zinc-blende aluminum arsenide (No. 216), carbon–vacancy complex (C$_\text{As}$–V$_\text{As}$), in its lowest form at each charge
functional: DD-r2SCAN
remark: the pair may not be bound; not checked against measurements
(0/2-) charge transition level above the VBM: 1.82 eV
linear pressure coefficient of ε(0/-2) − E$_{VBM}$: -28 meV/GPa
d(E$_C$ − E$_T$)/dp, 0/-2 level: 10 meV/GPa

bare Mo(110) slab, MoO2Cl2 adsorbed on a full inhibitor layer of methanethiol (bound by MeSH → CH3S* + ½ H2; 7.8 per nm²), less one molecule per cell,, 1.54 nm² cell
functional: r2SCAN+rVV10
remark: the inhibitors move aside, over an unknown barrier
nearest-neighbor distance from the molecule's Mo to inhibitor S: 2.52 Å
minimum interatomic distance between O of the adsorbed molecule and Mo of the substrate surface: 2.03 Å
elevation of the precursor's Mo above the highest non-hydrogen atom of the undisturbed layer: -0.8 Å
sum of the Bader net atomic charges over the adsorbed molecule: -1.30 e

low-density a-InGaZnO$_4$ (ρ = 5.24 g/cm³), Zn atom (bonded to 4 O; 3.32 Å from the defect) at an O vacancy holding one H (charge +1; as H on metal; the missing O was bonded to 2 Ga and 2 Zn; nearest metals Ga at 1.8 Å, Ga at 1.9 Å, Zn at 2.6 Å, Zn at 3.3 Å and Zn at 3.6 Å)
functional: LAK on r2SCAN geometries
remark: such values missed their lab check; a learned potential made the glass; the sign means little, as η is near 1
⁶⁷Zn NMR quadrupolar coupling parameter C_Q: 39.0 MHz

corundum (aluminum oxide), antimony dopant on an aluminum site (Sb$_\text{Al}$), charge +1, spin 1/2, about C3 symmetry, nucleus: Al with 6 O at 1.81 to 1.98 Å, 2.93 Å from the atom with the most spin, mean of 3 alike
functional: HSE06
remark: this charge is never the stable one; the isotropic part lacks core polarization
²⁷Al principal hyperfine constant A$_{ii}$ (smallest in magnitude): -3.15 MHz
intermediate-magnitude principal value of the ²⁷Al hyperfine tensor: -4.09 MHz
²⁷Al principal hyperfine constant A$_{ii}$ (largest in magnitude): -4.45 MHz